{"formula": "orthorhombic ScZrLa2Ge2", "sg": "Immm", "case": "P = 2 GPa", "xc": "DFT-PBEsol", "lowest zone-center optical phonon frequency (negative if imaginary) [cm-1]": 67.66}
{"formula": "orthorhombic W2TaHfC4", "sg": "Cmmm", "xc": "r2SCAN+SOC", "heat of formation [eV per atom]": -0.4}
{"formula": "rhombohedral ordered Mg0.8Zn0.2S", "sg": "R3m", "xc": "DFT (LDA)", "heat of formation [eV per atom]": -1.3}
{"formula": "thortveitite-type In2Ge2O7", "case": "biaxial ε∥ = +0.5%, (001) plane", "xc": "DFT-r2SCAN", "computed band gap [eV]": 2.7, "experiment": "unstrained In2Ge2O7 (C2/m): band gap 4.43 eV"}